Relaxed structures from a DFT study of interstitial H at the perfect basal screw dislocation in GaN (P63mc)

They can include metastable forms and reference structures, such as a clean host or a free molecule. Learned potentials proposed many of the starting structures, and made any amorphous part.

The defect in the perfect supercell (Ga288HN288, charge -1), relaxed in r2SCAN:
577
Lattice="16.5425 -15.5511 0 16.5425 15.5511 0 0 0 12.7345" pbc="T T T"
N 18.37 -13.618 0.021
N 20.215 -11.011 0.005
Ga 18.381 -10.361 0.003
N 12.868 -8.411 -0.001
N 18.381 -8.413 0.001
N 23.895 -8.416 0
Ga 14.706 -7.772 -0.001
Ga 20.22 -7.772 0
N 9.195 -5.825 0
N 14.707 -5.821 0
N 20.22 -5.822 0
Ga 7.359 -5.19 -0.001
Ga 12.869 -5.183 0
Ga 18.382 -5.182 0
N 7.357 -3.235 0
N 12.869 -3.231 0
N 18.382 -3.23 -0.001
Ga 9.197 -2.595 0
Ga 14.707 -2.592 0
Ga 20.22 -2.592 -0.001
N 3.662 -0.652 0.026
N 9.194 -0.642 0.001
N 14.707 -0.639 0
Ga 7.361 -0.002 0.002
Ga 12.87 -0.002 0
Ga 18.382 -0.002 -0.001
N 7.354 1.95 0.003
N 12.868 1.951 0
Ga 3.682 2.594 0.01
Ga 9.194 2.59 0.001
Ga 14.706 2.589 -0.001
N 9.191 4.542 0
Ga 7.354 5.183 0.001
Ga 12.866 5.179 -0.001
Ga 9.191 7.773 -0.001
Ga 32.032 0.076 1.534
N 15.612 -13.569 1.583
Ga 17.457 -12.947 1.603
N 11.95 -11.006 1.591
N 17.462 -11.005 1.596
Ga 15.622 -10.359 1.592
Ga 21.142 -10.361 1.592
N 10.112 -8.416 1.591
N 15.626 -8.411 1.591
N 21.139 -8.412 1.591
Ga 11.949 -7.773 1.591
Ga 17.463 -7.77 1.593
Ga 22.978 -7.775 1.592
N 6.44 -5.827 1.591
N 11.951 -5.822 1.592
N 17.464 -5.82 1.592
N 22.977 -5.823 1.591
Ga 10.113 -5.186 1.592
Ga 15.626 -5.182 1.592
Ga 21.139 -5.183 1.591
Ga 26.65 -5.188 1.589
N 4.602 -3.238 1.592
N 10.113 -3.233 1.592
N 15.626 -3.23 1.591
N 21.139 -3.231 1.591
N 26.651 -3.234 1.588
Ga 6.444 -2.599 1.593
Ga 11.952 -2.593 1.592
Ga 17.463 -2.592 1.591
Ga 22.976 -2.594 1.59
Ga 28.486 -2.596 1.585
N 6.441 -0.644 1.594
N 11.951 -0.64 1.592
N 17.463 -0.639 1.591
N 22.977 -0.641 1.59
N 28.489 -0.641 1.587
Ga 4.619 0.004 1.6
Ga 10.115 -0.002 1.593
Ga 15.626 -0.001 1.591
Ga 21.138 -0.002 1.59
Ga 26.646 -0.002 1.589
N 4.599 1.952 1.598
N 10.111 1.951 1.593
N 15.625 1.952 1.591
N 21.139 1.951 1.59
N 26.652 1.951 1.589
Ga 6.443 2.594 1.595
Ga 11.95 2.589 1.592
Ga 17.463 2.589 1.59
Ga 22.977 2.588 1.59
Ga 28.486 2.594 1.589
N 6.434 4.544 1.594
N 11.948 4.542 1.591
N 17.463 4.543 1.59
N 22.979 4.541 1.59
Ga 10.11 5.181 1.592
Ga 15.624 5.179 1.59
Ga 21.141 5.177 1.59
Ga 26.652 5.183 1.59
N 10.109 7.134 1.591
N 15.624 7.135 1.589
N 21.143 7.131 1.59
Ga 11.947 7.77 1.59
Ga 17.464 7.765 1.589
Ga 22.981 7.769 1.591
N 11.947 9.725 1.588
N 17.465 9.728 1.586
Ga 15.614 10.341 1.585
Ga 21.146 10.355 1.591
N 15.625 12.306 1.579
Ga 17.486 12.805 1.55
N 0.852 -0.695 1.712
H 16.896 14.553 2.563
N 18.394 -13.569 3.193
Ga 14.694 -12.941 3.192
N 14.705 -10.998 3.185
N 20.224 -10.994 3.187
Ga 12.864 -10.362 3.183
Ga 18.384 -10.359 3.188
N 12.868 -8.412 3.183
N 18.382 -8.411 3.184
N 23.895 -8.415 3.184
Ga 9.194 -7.778 3.183
Ga 14.706 -7.771 3.184
Ga 20.221 -7.773 3.185
N 9.195 -5.825 3.184
N 14.707 -5.821 3.184
N 20.22 -5.822 3.184
N 25.733 -5.825 3.182
Ga 7.359 -5.189 3.184
Ga 12.869 -5.183 3.184
Ga 18.383 -5.182 3.184
Ga 23.895 -5.185 3.183
N 7.357 -3.235 3.185
N 12.869 -3.231 3.184
N 18.382 -3.23 3.183
N 23.895 -3.232 3.182
N 29.41 -3.233 3.176
Ga 3.691 -2.606 3.185
Ga 9.197 -2.595 3.185
Ga 14.707 -2.592 3.183
Ga 20.22 -2.592 3.183
Ga 25.732 -2.595 3.181
N 3.715 -0.646 3.196
N 9.196 -0.642 3.185
N 14.707 -0.639 3.183
N 20.22 -0.64 3.182
N 25.733 -0.642 3.181
N 31.255 -0.636 3.165
Ga 7.363 -0.002 3.188
Ga 12.869 -0.002 3.184
Ga 18.382 -0.002 3.183
Ga 23.894 -0.003 3.182
Ga 29.395 -0.001 3.184
N 7.354 1.951 3.187
N 12.868 1.951 3.184
N 18.382 1.952 3.182
N 23.896 1.95 3.181
N 29.41 1.951 3.181
Ga 3.701 2.617 3.191
Ga 9.195 2.59 3.185
Ga 14.706 2.589 3.183
Ga 20.22 2.588 3.182
Ga 25.732 2.59 3.182
N 9.191 4.543 3.184
N 14.705 4.543 3.182
N 20.221 4.542 3.182
N 25.736 4.543 3.182
Ga 7.355 5.184 3.186
Ga 12.867 5.179 3.183
Ga 18.383 5.178 3.182
Ga 23.897 5.18 3.182
N 12.866 7.133 3.182
N 18.384 7.134 3.181
N 23.899 7.133 3.183
Ga 9.191 7.773 3.183
Ga 14.704 7.767 3.183
Ga 20.225 7.764 3.182
N 14.703 9.723 3.182
N 20.228 9.72 3.183
Ga 18.391 10.34 3.188
Ga 12.863 10.36 3.18
N 18.392 12.306 3.177
Ga 14.699 12.947 3.175
Ga 1.954 0.074 3.274
N 15.627 -13.592 4.771
Ga 17.46 -12.941 4.792
N 11.95 -11.007 4.774
N 17.463 -10.998 4.78
Ga 15.624 -10.358 4.778
Ga 21.143 -10.361 4.783
N 10.113 -8.416 4.774
N 15.625 -8.41 4.775
N 21.139 -8.412 4.777
Ga 11.949 -7.774 4.775
Ga 17.464 -7.771 4.777
Ga 22.978 -7.775 4.776
N 6.439 -5.827 4.776
N 11.951 -5.823 4.776
N 17.464 -5.821 4.776
N 22.977 -5.823 4.775
Ga 10.114 -5.186 4.776
Ga 15.626 -5.182 4.776
Ga 21.139 -5.184 4.775
Ga 26.651 -5.188 4.773
N 4.601 -3.235 4.777
N 10.113 -3.233 4.776
N 15.626 -3.23 4.775
N 21.139 -3.231 4.774
N 26.653 -3.234 4.771
Ga 6.443 -2.599 4.778
Ga 11.951 -2.593 4.776
Ga 17.463 -2.592 4.775
Ga 22.976 -2.594 4.774
Ga 28.488 -2.597 4.772
N 0.931 -0.636 4.765
N 6.449 -0.644 4.783
N 11.951 -0.64 4.776
N 17.463 -0.639 4.774
N 22.977 -0.641 4.773
N 28.491 -0.643 4.772
Ga 4.627 0.001 4.8
Ga 10.114 -0.002 4.778
Ga 15.625 -0.001 4.775
Ga 21.138 -0.002 4.774
Ga 26.649 -0.003 4.773
Ga 32.166 0.013 4.774
N 4.6 1.952 4.782
N 10.111 1.951 4.777
N 15.625 1.952 4.774
N 21.139 1.951 4.774
N 26.653 1.95 4.773
Ga 6.442 2.594 4.781
Ga 11.95 2.589 4.776
Ga 17.463 2.589 4.774
Ga 22.977 2.588 4.773
Ga 28.487 2.593 4.775
N 6.435 4.545 4.778
N 11.948 4.543 4.775
N 17.463 4.543 4.774
N 22.979 4.542 4.774
Ga 10.111 5.181 4.776
Ga 15.624 5.178 4.774
Ga 21.141 5.178 4.774
Ga 26.653 5.183 4.774
N 10.109 7.134 4.774
N 15.625 7.133 4.773
N 21.142 7.132 4.775
Ga 11.947 7.771 4.774
Ga 17.462 7.766 4.774
Ga 22.98 7.77 4.775
N 11.947 9.726 4.772
N 17.463 9.723 4.774
Ga 15.625 10.361 4.771
Ga 21.146 10.359 4.777
N 15.629 12.322 4.764
Ga 17.47 12.947 4.775
N 18.382 -13.601 6.372
Ga 14.702 -12.955 6.368
N 14.707 -11.005 6.367
N 20.22 -11.007 6.37
Ga 12.867 -10.366 6.366
Ga 18.384 -10.362 6.373
N 12.869 -8.414 6.366
N 18.382 -8.412 6.369
N 23.895 -8.416 6.368
Ga 9.194 -7.778 6.366
Ga 14.706 -7.772 6.368
Ga 20.221 -7.773 6.37
N 9.195 -5.825 6.367
N 14.707 -5.821 6.368
N 20.22 -5.822 6.367
N 25.733 -5.825 6.365
Ga 7.358 -5.189 6.368
Ga 12.869 -5.183 6.367
Ga 18.382 -5.182 6.368
Ga 23.895 -5.186 6.366
N 7.357 -3.235 6.37
N 12.869 -3.231 6.367
N 18.382 -3.23 6.367
N 23.895 -3.233 6.365
N 29.412 -3.234 6.361
Ga 3.684 -2.598 6.369
Ga 9.196 -2.595 6.369
Ga 14.707 -2.592 6.367
Ga 20.22 -2.593 6.366
Ga 25.732 -2.595 6.364
N 3.68 -0.642 6.373
N 9.197 -0.642 6.371
N 14.707 -0.639 6.367
N 20.22 -0.64 6.365
N 25.733 -0.642 6.364
N 31.252 -0.64 6.355
Ga 1.843 -0.002 6.384
Ga 7.363 -0.003 6.377
Ga 12.869 -0.002 6.368
Ga 18.382 -0.002 6.366
Ga 23.894 -0.003 6.365
Ga 29.408 -0.001 6.363
N 7.354 1.95 6.373
N 12.867 1.951 6.368
N 18.382 1.951 6.365
N 23.896 1.95 6.365
N 29.411 1.951 6.364
Ga 3.68 2.594 6.375
Ga 9.194 2.59 6.37
Ga 14.706 2.589 6.367
Ga 20.22 2.588 6.365
Ga 25.732 2.59 6.365
N 9.191 4.543 6.368
N 14.705 4.542 6.366
N 20.221 4.542 6.366
N 25.735 4.542 6.366
Ga 7.355 5.183 6.37
Ga 12.867 5.18 6.366
Ga 18.383 5.178 6.365
Ga 23.897 5.18 6.366
N 12.867 7.134 6.365
N 18.384 7.133 6.364
N 23.899 7.133 6.366
Ga 9.191 7.773 6.367
Ga 14.705 7.77 6.364
Ga 20.222 7.768 6.366
N 14.706 9.726 6.361
N 20.222 9.724 6.366
Ga 12.866 10.362 6.364
Ga 18.385 10.358 6.365
N 18.386 12.317 6.362
Ga 14.705 12.955 6.359
N 15.625 -13.6 7.957
Ga 17.461 -12.958 7.965
N 11.95 -11.008 7.957
N 17.463 -11.008 7.963
Ga 15.625 -10.364 7.959
Ga 21.14 -10.367 7.963
N 10.113 -8.416 7.958
N 15.626 -8.414 7.959
N 21.138 -8.416 7.961
Ga 11.95 -7.776 7.958
Ga 17.463 -7.773 7.961
Ga 22.977 -7.777 7.96
N 6.437 -5.826 7.959
N 11.951 -5.823 7.959
N 17.464 -5.822 7.96
N 22.976 -5.824 7.958
Ga 10.114 -5.186 7.959
Ga 15.626 -5.182 7.959
Ga 21.139 -5.184 7.959
Ga 26.651 -5.188 7.956
N 4.599 -3.235 7.959
N 10.113 -3.233 7.96
N 15.626 -3.23 7.959
N 21.138 -3.232 7.958
N 26.653 -3.234 7.955
Ga 6.439 -2.597 7.96
Ga 11.951 -2.593 7.959
Ga 17.464 -2.592 7.958
Ga 22.976 -2.594 7.957
Ga 28.489 -2.597 7.953
N 0.917 -0.645 7.967
N 6.434 -0.643 7.965
N 11.95 -0.64 7.961
N 17.463 -0.64 7.958
N 22.976 -0.641 7.956
N 28.491 -0.643 7.951
Ga 4.6 -0.003 7.968
Ga 10.114 -0.002 7.963
Ga 15.626 -0.002 7.959
Ga 21.138 -0.002 7.957
Ga 26.65 -0.003 7.954
Ga 32.164 -0.001 7.952
N 4.594 1.949 7.966
N 10.11 1.951 7.962
N 15.625 1.951 7.958
N 21.139 1.95 7.957
N 26.653 1.95 7.956
Ga 6.436 2.59 7.964
Ga 11.949 2.589 7.96
Ga 17.463 2.588 7.957
Ga 22.976 2.589 7.956
Ga 28.488 2.591 7.955
N 6.433 4.542 7.961
N 11.948 4.542 7.958
N 17.463 4.542 7.957
N 22.978 4.542 7.957
Ga 10.11 5.181 7.96
Ga 15.625 5.179 7.957
Ga 21.14 5.179 7.957
Ga 26.653 5.182 7.957
N 10.109 7.134 7.958
N 15.625 7.133 7.955
N 21.141 7.133 7.957
Ga 11.947 7.771 7.957
Ga 17.463 7.768 7.955
Ga 22.98 7.77 7.957
N 11.947 9.725 7.955
N 17.463 9.724 7.954
Ga 15.624 10.36 7.953
Ga 21.143 10.36 7.958
N 15.625 12.316 7.951
Ga 17.461 12.95 7.953
Ga 14.701 -12.956 9.544
Ga 12.867 -10.366 9.549
N 12.869 -8.414 9.55
Ga 9.194 -7.778 9.549
Ga 14.706 -7.773 9.55
N 25.732 -5.826 9.548
Ga 7.358 -5.189 9.55
Ga 23.894 -5.186 9.549
N 23.895 -3.233 9.548
N 29.409 -3.235 9.545
Ga 3.681 -2.601 9.549
Ga 20.22 -2.593 9.55
Ga 25.731 -2.596 9.546
N 20.22 -0.64 9.549
N 25.73 -0.643 9.544
N 31.246 -0.644 9.541
Ga 18.382 -0.002 9.55
Ga 23.892 -0.003 9.547
Ga 29.404 -0.002 9.542
N 18.382 1.951 9.549
N 23.895 1.95 9.548
N 29.409 1.951 9.547
Ga 14.706 2.588 9.55
Ga 20.22 2.588 9.549
Ga 25.731 2.59 9.547
N 14.705 4.542 9.549
N 20.221 4.541 9.549
N 25.735 4.542 9.549
Ga 12.867 5.179 9.55
Ga 18.383 5.177 9.548
Ga 23.897 5.18 9.549
N 12.866 7.133 9.548
N 18.384 7.131 9.546
N 23.899 7.133 9.549
Ga 9.19 7.772 9.55
Ga 14.704 7.768 9.546
Ga 20.222 7.768 9.548
N 14.704 9.724 9.545
N 20.222 9.724 9.549
Ga 12.865 10.361 9.546
Ga 18.384 10.356 9.543
N 18.383 12.314 9.543
Ga 14.701 12.951 9.54
N 18.378 -13.605 9.562
N 14.706 -11.006 9.55
N 20.218 -11.01 9.555
Ga 18.383 -10.366 9.554
N 18.381 -8.416 9.553
N 23.894 -8.417 9.551
Ga 20.22 -7.775 9.552
N 9.195 -5.825 9.55
N 14.707 -5.822 9.551
N 20.22 -5.824 9.551
Ga 12.87 -5.184 9.55
Ga 18.383 -5.182 9.551
N 7.357 -3.234 9.551
N 12.87 -3.231 9.551
N 18.382 -3.231 9.55
Ga 9.196 -2.595 9.551
Ga 14.707 -2.592 9.551
N 3.673 -0.645 9.562
N 9.191 -0.641 9.554
N 14.707 -0.64 9.551
Ga 1.839 -0.005 9.553
Ga 7.355 -0.003 9.556
Ga 12.87 -0.002 9.552
N 7.351 1.949 9.556
N 12.868 1.951 9.551
Ga 3.677 2.591 9.557
Ga 9.192 2.589 9.553
N 9.19 4.542 9.552
Ga 7.353 5.181 9.553
N 15.62 -13.599 11.141
Ga 17.454 -12.956 11.145
N 11.949 -11.006 11.14
N 17.463 -11.01 11.149
Ga 15.624 -10.36 11.139
Ga 21.138 -10.368 11.145
N 10.112 -8.416 11.141
N 15.626 -8.412 11.142
N 21.137 -8.417 11.144
Ga 11.949 -7.774 11.141
Ga 17.464 -7.772 11.143
Ga 22.976 -7.777 11.143
N 6.439 -5.827 11.141
N 11.951 -5.822 11.142
N 17.464 -5.821 11.143
N 22.976 -5.825 11.142
Ga 10.113 -5.186 11.142
Ga 15.626 -5.182 11.142
Ga 21.139 -5.184 11.142
Ga 26.649 -5.188 11.139
N 4.602 -3.236 11.14
N 10.113 -3.233 11.143
N 15.626 -3.23 11.142
N 21.138 -3.232 11.141
N 26.65 -3.235 11.139
Ga 6.442 -2.599 11.142
Ga 11.951 -2.593 11.143
Ga 17.464 -2.592 11.142
Ga 22.976 -2.594 11.14
Ga 28.485 -2.599 11.134
N 11.95 -0.64 11.143
N 17.463 -0.639 11.142
N 22.977 -0.641 11.14
N 28.48 -0.644 11.129
Ga 4.6 -0.005 11.147
Ga 10.114 -0.002 11.144
Ga 15.626 -0.001 11.142
Ga 21.138 -0.002 11.141
Ga 26.642 -0.002 11.135
Ga 32.152 0.004 11.125
N 10.111 1.95 11.144
N 15.625 1.952 11.142
N 21.139 1.951 11.141
N 26.651 1.95 11.139
Ga 6.435 2.59 11.147
Ga 11.949 2.589 11.142
Ga 17.463 2.588 11.141
Ga 22.977 2.588 11.14
Ga 28.484 2.594 11.136
N 6.431 4.541 11.146
N 11.948 4.542 11.142
N 17.463 4.542 11.14
N 22.979 4.541 11.141
Ga 10.11 5.181 11.143
Ga 15.624 5.177 11.14
Ga 21.141 5.177 11.14
Ga 26.652 5.183 11.14
N 10.109 7.134 11.141
N 15.623 7.131 11.138
N 21.142 7.131 11.139
Ga 11.946 7.77 11.14
Ga 17.462 7.761 11.136
Ga 22.981 7.769 11.14
N 11.946 9.725 11.138
N 17.46 9.718 11.132
Ga 15.622 10.355 11.135
Ga 21.146 10.357 11.138
N 15.623 12.313 11.135
Ga 17.457 12.938 11.126
N 0.908 -0.652 11.168
N 6.43 -0.644 11.151
N 4.59 1.946 11.153
Ga 14.689 -12.933 12.716
N 14.703 -10.994 12.732
Ga 12.861 -10.36 12.732
Ga 9.194 -7.778 12.733
N 25.733 -5.825 12.732
Ga 23.895 -5.186 12.733
N 23.895 -3.233 12.732
N 29.407 -3.235 12.728
Ga 3.695 -2.612 12.732
Ga 25.731 -2.595 12.731
N 20.22 -0.64 12.733
N 25.732 -0.642 12.731
N 31.222 -0.645 12.704
Ga 1.87 0.014 12.682
Ga 23.893 -0.003 12.732
Ga 29.376 0.001 12.716
N 18.382 1.952 12.733
N 23.896 1.95 12.732
N 29.406 1.953 12.73
Ga 20.22 2.588 12.732
Ga 25.732 2.59 12.732
N 14.705 4.543 12.733
N 20.221 4.542 12.732
N 25.735 4.543 12.733
Ga 18.383 5.178 12.732
Ga 23.897 5.18 12.732
N 12.865 7.133 12.732
N 18.384 7.134 12.731
N 23.899 7.133 12.733
Ga 14.703 7.764 12.729
Ga 20.226 7.762 12.732
N 14.701 9.72 12.726
N 20.23 9.718 12.732
Ga 18.392 10.327 12.716
Ga 12.862 10.36 12.729
N 18.401 12.293 12.701
Ga 14.698 12.945 12.722
